First-principles data

Cs5AuSb2 (R-3m) by MACE-MPA-0 (machine-learned potential) (remark: without LO-TO splitting) -> highest Γ-point phonon frequency 162 cm-1
SnSi9 (I-4m2, #119) by DFT (LDA) (remark: doubtful: it includes the strain energy of another functional's geometry) -> formation energy per atom 0.1 eV atom⁻¹
MnVAs2Br2 (Pm, #6), at 1 GPa by DFT (PBEsol) -> volume per atom 20 Å³/atom
Cs2SnGeCl6 (P4/mmm, #123) by MACE-MPA-0 (machine-learned potential) (remark: without LO-TO splitting) -> highest Γ-point phonon frequency 260 cm-1